Formula, Symmetry, Functional, Remark, Formation energy [eV per atom]
ZnHfN2, P3m1, MS0, doubtful: it includes the strain energy of another functional's geometry, -1.02